formula	system	functional	remark	E_ads per H₂O on the clean slab (negative if exothermic) [eV]
free-standing (100) slab of tetragonal (P42/nmc) Hf₀.₅Zr₀.₅O₂ with 8 cation layers	Miller indices referred to a 3.6 × 3.6 × 5.2 Å cell, alternating Hf and Zr planes, 3 H₂O adsorbed per 37 Å² cell on each surface	r2SCAN+rVV10	this method missed its lab check; the bare film is only metastable; it may have no barrier to the lower form; only metastable	-1.592
polar o-phase (Pca21) ZrO₂ (101) film with 8 layers of metal ions and vacuum on both sides	polar axis: c, adsorbed H₂O: 1 per face, cell area: 37 Å²	one-shot HSE06 on r2SCAN+rVV10 orbitals and geometries	the same calculation in r2SCAN+rVV10 missed its lab check; includes the effect of the field from its faces' net charge; the bare film is only metastable; it may have no barrier to the lower form; only metastable	-2.041